Simulation summary

tetragonal SnCo2Mn in P4/mmm, neutral tin-on-manganese antisite, 32-atom cell, from the pure elements
functional: GGA-PBEsol
energy of formation: 0.28 eV

monoclinic In3Zn2La2 in P21/m, gold substitutional on zinc, 1 in 8
functional: HSE06 hybrid DFT
remark: doubtful: the average over energy may be far from the value at the Fermi level itself, and can even change the other way
electronic DOS in a window of about ±0.4 eV centered on the Fermi energy: 0.373 states/eV per atom